Simulation summary

InP (space group F-43m), (111) face, 20.5 Å thick slab, stepped cut, 8.35 × 8.35 Å surface cell, γ = 60°, P atom 0.13 Å below the topmost atom on one of the two faces; r2SCAN (remark: may depend on the slab's thickness); q_Bader: -1.00 e; minimum P-In distance: 2.593 angstrom